First-principles data

As2Ga3InN2 [R3m, No. 160] by r2SCAN (remark: without LO-TO splitting) => highest-frequency Γ mode without LO–TO splitting 620 cm-1
In2TaNbO8 [P2] by r2SCAN => K0 186 GPa
Bi4U3 [I-43d, No. 220], Sn(Bi) center, doped with 12.5% tin by MGGAC => near-Fermi-level density of states (DOS, window half-width ≈ 0.4 eV) 0.733 states/eV per atom, near-EF spin polarization 21.30 %, total spin moment ms of the cell 15.69 μB, largest local magnetic moment (spin contribution) 2.622 μB
Sc3Hf2ZrN6 [C2/m], (010) surface, 9.5 Å film by optB88-vdW (remark: doubtful: the k-mesh, or the interpolation on it, may be too coarse) => work function 3.2 eV